FeCoB (Ima2) by DFT (LDA) (remark: doubtful: it includes the strain energy of another functional's geometry) -> heat of formation -0.40 eV per atom
MoWS4, sheet by DFT-PBE (remark: without LO-TO splitting) -> maximum zone-center phonon frequency (no LO-TO splitting) 447 1/cm
CdPbTe₂O₆ (#6) by PBE0@PBE -> calculated min. direct gap 3.369 eV
MoWP₂I₂ (#187), pressure: 8 GPa by DFT (LDA) -> mean density of states in a window of roughly ±0.2 eV centred on EF 0.467 states/eV per atom
SnMg₂GeN₄ (#7), uniaxially strained by +1% along [001] by DFT-PBE -> me* 0.21 m₀
SnSi₂O₆ (#5), uniaxially strained by -2% along [001] by DFT-PBEsol -> calculated bandgap energy 3.31 eV
TiSiO4 (Pmn21) by DFT-PBE (remark: doubtful: it includes the strain energy of another functional's geometry) -> heat of formation -2.71 eV per atom
silver bifluoride (AgHF₂) (#166) by GW (G₀W₀@PBE) -> calculated bandgap energy 4.59 eV
ZrSiC₂ (#8) by LAK (remark: doubtful: it includes the strain energy of another functional's geometry) -> heat of formation -0.14 eV per atom
CrMgPBr (#25) by DFT-PBEsol -> mean density of states in a window of roughly ±0.2 eV centred on EF 0.403 states/eV per atom, average Fermi velocity 2.806 10⁵ m/s, spin polarization ratio near the Fermi energy 100 %, maximum local spin moment 3.531 Bohr magnetons
PbC (#166) by DFT-PBEsol -> volume per atom 21.2 Å3/atom
Pb₄TeSeS₂ (#42) by DFT-PBEsol (remark: doubtful) -> mean density of states in a window of roughly ±0.2 eV centred on EF 0.009 states/eV per atom